Simulation summary

Compound; Symmetry; Functional; Result; observed
Ti11VSi6; P-31m; r²SCAN; "ρ_calc 4.65 g/cc; E_hull (compound itself excluded from the hull) 79 meV atom⁻¹; cohesive energy (E_coh) 5.31 eV atom⁻¹; electronic DOS g(EF) 0.32 per eV per atom"; -
Cu16Al16Si4O41; #1; r2SCAN+U+rVV10; "ρ_calc 4.60 g/cc; E_hull (compound itself excluded from the hull) 49 meV atom⁻¹; electronic DOS g(EF) 0.09 per eV per atom"; -
NbSbS4; #35; r2SCAN+rVV10; "ρ_calc 3.67 g/cc; E_hull (compound itself excluded from the hull) 215 meV atom⁻¹; cohesive energy (E_coh) 4.19 eV atom⁻¹"; -
CsSc15In14Hf6Se42; #148; r2SCAN+rVV10; "ρ_calc 5.26 g/cc; E_hull (compound itself excluded from the hull) 43 meV atom⁻¹; cohesive energy (E_coh) 4.68 eV atom⁻¹"; -
Ba2CaB2N4; #166; r2SCAN+rVV10; "ρ_calc 4.31 g/cc; E_hull (compound itself excluded from the hull) -1 meV atom⁻¹; cohesive energy (E_coh) 5.58 eV atom⁻¹"; -
Hf2N2Te; #164; r2SCAN+rVV10; "ρ_calc 10.51 g/cc; E_hull (compound itself excluded from the hull) -30 meV atom⁻¹; cohesive energy (E_coh) 6.78 eV atom⁻¹; electronic DOS g(EF) 0.09 per eV per atom"; -
Pt10Au5B2; #157; r²SCAN; "ρ_calc 19.13 g/cc; E_hull (compound itself excluded from the hull) 31 meV atom⁻¹; cohesive energy (E_coh) 5.17 eV atom⁻¹; electronic DOS g(EF) 0.39 per eV per atom"; -
CaAgSF; #49; r²SCAN; "ρ_calc 4.78 g/cc; E_hull (compound itself excluded from the hull) 21 meV atom⁻¹; cohesive energy (E_coh) 4.42 eV atom⁻¹"; -
NiNb2O6; #136; r²SCAN; "ρ_calc 5.58 g/cc; E_hull (compound itself excluded from the hull) 29 meV atom⁻¹; cohesive energy (E_coh) 6.36 eV atom⁻¹"; -
Y4BiSb3; #194; r²SCAN; "ρ_calc 6.32 g/cc; E_hull (compound itself excluded from the hull) 12 meV atom⁻¹; cohesive energy (E_coh) 4.62 eV atom⁻¹; electronic DOS g(EF) 0.15 per eV per atom"; -
PbLu2S4; #62; r²SCAN; "ρ_calc 6.82 g/cc; E_hull (compound itself excluded from the hull) 49 meV atom⁻¹; cohesive energy (E_coh) 5.12 eV atom⁻¹"; PbLu2S4 (phase not stated): density 6.964 g/cm³ (orthorhombic, X-ray density)
RbSr2NCl2; P-3m1; r2SCAN+rVV10; "ρ_calc 3.75 g/cc; E_hull (compound itself excluded from the hull) 46 meV atom⁻¹; cohesive energy (E_coh) 3.90 eV atom⁻¹"; -
Co2CuTe; P-3m1; r²SCAN; "ρ_calc 7.35 g/cc; E_hull (compound itself excluded from the hull) 128 meV atom⁻¹; cohesive energy (E_coh) 3.85 eV atom⁻¹; electronic DOS g(EF) 0.61 per eV per atom"; -
Na2AgZn2TaO6; #12; r²SCAN; "ρ_calc 6.78 g/cc; E_hull (compound itself excluded from the hull) 107 meV atom⁻¹; cohesive energy (E_coh) 4.65 eV atom⁻¹"; -
Ti11Hg2Pb2B16; P-6m2; r²SCAN; "ρ_calc 7.13 g/cc; E_hull (compound itself excluded from the hull) 38 meV atom⁻¹; cohesive energy (E_coh) 5.92 eV atom⁻¹; electronic DOS g(EF) 0.27 per eV per atom"; -
CaScHf2N4; #194; r²SCAN; "ρ_calc 8.48 g/cc; cohesive energy (E_coh) 6.71 eV atom⁻¹; electronic DOS g(EF) 0.164 per eV per atom"; -